First-principles data

PBE0-D3(BJ)//ωB97X-D3(BJ) gives the gas-phase electron-impact dissociative ionization e + WHF₂ → WF₂⁺ + H + 2e (remark: not checked against measurements; a ground state's spin is unsure) a thermochemical threshold at 0 K of 11.08 eV. r²SCAN predicts that molybdenum in Im3̄m, No. 229 (stretched along [100] with all other stress components relaxed to a constant 8 GPa hydrostatic pressure, stress and strain in excess of their hydrostatic values) has a Cauchy stress at 15% tensile strain of 32.5 GPa. transition-state theory on HSE06-D3(BJ)//r2SCAN+rVV10 predicts that (cyclopentadienyl)tris(dimethylamido)hafnium adsorbed on a full inhibitor layer of 1,2,4-triazole (bound by triazole + NH2* → C2H2N3* + NH3; 3.4 per nm²), less one molecule per cell, on amorphous Si₃N₄ film surface with NH₂ and NH site densities of 4.3 and 4.3 nm⁻², respectively (surface cell area 1.16 nm², p = 10 Pa) (remark: not checked against measurements; one patch of a glass that a learned potential made; the slab has a lower form; with estimated vibrations) has a base-10 logarithm of the equilibrium fractional coverage of the intact adsorbate at 250 °C, without reactions of -4.2. r²SCAN predicts that a Zn atom (bonded to 4 O; 3.58 Å from the defect) at an O vacancy holding one H (charge -1; as H on metal; the missing O was bonded to 2 Ga and 1 Zn; nearest metals Ga at 1.3 Å, Ga at 2.0 Å, Zn at 2.1 Å, Ga at 3.1 Å and Ga at 3.3 Å) in amorphous GaZnO_x (Ga/Zn = 2/1) (remark: such values missed their lab check; a learned potential made the glass; metals trap two of the electrons, and in HSE06 such forms are almost never as stable as charge +1) has a C_Q(⁶⁷Zn) of 17.2 MHz and an electric field gradient asymmetry parameter of 0.44.